{"compound": "Ti2CuGa2", "space_group": "No. 127", "method": "r2SCAN", "mean atoms-in-molecules (AIM) charge on Ti [e]": 1.26, "mean atoms-in-molecules (AIM) charge on Cu [e]": -0.66, "mean atoms-in-molecules (AIM) charge on Ga [e]": -0.93}
{"compound": "CuNpCl6", "space_group": "No. 12", "method": "r²SCAN+rVV10", "electron effective mass [m₀]": 13.00}
{"compound": "AcAg2F6", "space_group": "C2/m", "method": "r2SCAN", "Fermi-level DOS including spin-orbit effects [per eV per atom]": 0.33}
{"compound": "Mg5HfIn6", "space_group": "Immm", "method": "r2SCAN", "reflectance (λ = 450 nm) [%]": 69, "reflectance (λ = 550 nm) [%]": 69, "reflectance (λ = 633 nm) [%]": 70, "reflectance (λ = 650 nm) [%]": 70}
{"compound": "La2NiPtN", "space_group": "No. 123", "method": "r2SCAN", "Drude plasma frequency [eV]": 4.20, "square root of the mean-square Fermi velocity [×10⁵ m/s]": 4.57, "product of resistivity and mean free path [×10⁻¹⁶ Ω m²]": 14.3, "lowest free-carrier plasma energy [eV]": 3.94, "max. plasma freq. [eV]": 4.67, "ρλ product along the best axis [×10⁻¹⁶ Ω m²]": 10.9}
{"compound": "K4Ti3S14", "space_group": "C2/c", "method": "r²SCAN with spin–orbit coupling", "VB spin splitting [meV]": 0.00, "spin-splitting coefficient αVB [eV Å]": 0.00, "spin splitting ΔCB [meV]": 0.00, "conduction-band spin-splitting coefficient α [eV Å]": 0.00}
{"compound": "X2-Sc2SiO5", "space_group": "No. 15", "method": "r2SCAN", "incompressibility [GPa]": 134}
{"compound": "BaAg2SiTeS3", "space_group": "No. 8", "method": "r²SCAN+rVV10", "energy separation between the two highest valence bands [eV]": 1.19}
{"compound": "NiSnS", "space_group": "No. 29", "method": "r2SCAN", "ε2^inter(0.5 eV)": 8.6, "ε2^inter(0.75 eV)": 12, "ε2^inter(1 eV)": 18, "ε2^inter(1.25 eV)": 18, "ε2^inter(1.5 eV)": 22, "ε2^inter(2 eV)": 28}
{"compound": "Cs2IF", "space_group": "No. 129", "method": "r²SCAN with spin–orbit coupling", "VB spin splitting [meV]": 0.00, "spin-splitting coefficient αVB [eV Å]": 0.00, "spin splitting ΔCB [meV]": 0.00, "conduction-band spin-splitting coefficient α [eV Å]": 0.00}
{"compound": "Zr2TiInO", "space_group": "No. 123", "method": "r2SCAN", "cell volume per atom [Å³/atom]": 17}
{"compound": "SrAgNiF6", "space_group": "No. 14", "method": "r²SCAN+U", "shortest Ni–F distance [angstrom]": 1.94, "shortest Ag–F distance [angstrom]": 2.11, "shortest Sr–F distance [angstrom]": 2.41}